First-principles data

compound & space group & case & functional & remark & work function [eV] \\
\hline
Nb2As3P & Cm & (010) surface, 6.7 Å film & rev-vdW-DF2 & doubtful & 4.71 \\